Calculated properties

formula	space group	theory	remark	ΔH<sub>mix</sub> relative to Ag<sub>2</sub>In<sub>2</sub>SeS<sub>3</sub> (C2) and Ag<sub>2</sub>Al<sub>2</sub>SeS<sub>3</sub> (C2) [meV atom⁻¹]
Ag<sub>2</sub>AlInSeS<sub>3</sub>	P1, No. 1	DFT (LDA)	doubtful: it includes the strain energy of another functional's geometry	1.747